With ωB97X-D3(BJ), we obtain for gaseous SiMe2(OEt)2⁺ (doublet, cation of: diethoxydimethylsilane) a O-Si-O angle of 115 degrees.